We ran DFT-PBE on LaGd2FeC (space group Pnma) and found that its average volume per atom is 22 Å3/atom.
When V2MoO6F4 (space group P21) is calculated with r2SCAN+rVV10, the average volume per atom is 12 Å3/atom.
When disilyl telluride (space group P21) is calculated with r2SCAN+rVV10, the average volume per atom is 16 Å3/atom.
We ran HSEsol on CsSrSb (space group P4/nmm) and found that its average volume per atom is 46 Å3/atom.
When BaPbMgF6 (space group I4mm) is calculated with DFT-HSE06, the average volume per atom is 15 Å3/atom.
When Ti2VH7 (space group Cmcm) is calculated with DFT-r2SCAN, the average volume per atom is 6 Å3/atom.
When CeGa2 (space group P6/mmm) is calculated with DFT-r2SCAN, the average volume per atom is 23 Å3/atom.
When PdTa2Se6 (space group C2/m) is calculated with r2SCAN+rVV10, the average volume per atom is 22 Å3/atom.